a shorted capacitor of wurtzite Al0.67Sc0.33N (0001) between Pt(111) electrodes, 8 cation planes thick, ordered alloy with zigzag chains of the rarer cation, fcc Pt strained to fit the film, abrupt single-domain model, polarized from bottom to top, with one added H atom in the bottom electrode, one per 55 Å², neutral cell by RPBE on r2SCAN+rVV10 geometries (remark: not checked against measurements) -> formation energy of the added H, relative to H2 at 0 K, uncorrected 0.48 eV
polar Pca2_1 Hf0.5Zr0.5O2(001) slab between the (110) faces of two tungsten electrodes shorted together, 8 cation planes thick, ordered alloy, bcc W strained to fit the film, abrupt single-domain model, polarization counted from cubic fluorite, polarized from bottom to top, with one added H atom in the bottom electrode, one per 79 Å², neutral cell by PBEsol on r2SCAN+rVV10 geometries (remark: not checked against measurements) -> formation energy of the added H, relative to H2 at 0 K, uncorrected 0.43 eV
zero-bias junction of w-Al0.67Sc0.33N(0001) with Ti-terminated TiN(111) on both sides, 8 cation planes thick, ordered alloy with zigzag chains of the rarer cation, rock-salt TiN strained to fit the film, abrupt single-domain model, polarized from bottom to top, with one added H atom in the top electrode, one per 55 Å², neutral cell by RPBE on r2SCAN+rVV10 geometries (remark: not checked against measurements; the electrode is strained by up to 5.6%) -> formation energy of the added H, relative to H2 at 0 K, uncorrected 2.93 eV
shorted FeCAP made of (001)-oriented Pca21 Hf0.5Zr0.5O2 and (111)-oriented, titanium-terminated TiN electrodes, 8 cation planes thick, ordered alloy, rock-salt TiN strained to fit the film, abrupt single-domain model, polarization counted from cubic fluorite, polarized from bottom to top, with one added H atom in the bottom electrode, one per 79 Å², neutral cell by PBEsol on r2SCAN+rVV10 geometries (remark: not checked against measurements; the film became distorted at an interface) -> formation energy of the added H, relative to H2 at 0 K, uncorrected 1.83 eV